rhombohedral Zr2Pd3Si (R-3m) by PET-OMat-S (machine-learned potential) => volume 16.9 Å³/atom